HSE06 on r2SCAN geometries run on 3C-SiC (space group F-43m) doped with 1.8×10²¹ cm⁻³ Al occupying 3.7% of the Si sites, periodic array of neutral dopants, at the undoped r2SCAN lattice, no spin-orbit coupling (remark: this method missed its lab check) finished: calculated Eg(doped) − Eg(undoped), taken between host-like band edges = -0.113 eV
optB88-vdW//rev-vdW-DF2 run on adsorbed CH2CHCH on Al/Ir-terminated IrAl(110) (remark: the same calculation in rev-vdW-DF2 missed its lab check) finished: formation energy relative to CH4(g) and H2(g) = 2.85 eV